Computed values

Crystal; Symmetry; Case; Theory; Remark; Surface energy σ [J/m^2]
(11-20) Sn5STe4 surface; R-3m, #166; 6.6 Å thick film; HSE06 hybrid DFT; doubtful: it includes the strain energy of another functional's geometry; 0.30
Y2AuZn; Fm-3m; (110) surface, 7.5 Å film; r2SCAN meta-GGA; -; 1.10
HfZr4C5; I4/mmm; (110) surface, 7.0 Å film; r²SCAN+SOC; doubtful: it includes the strain energy of another functional's geometry; 1.77
(001) InMnI3 surface; C2/m, #12; 10.6 Å thick film; r2SCAN meta-GGA; "not the ground state; doubtful: it includes the strain energy of another functional's geometry"; 0.02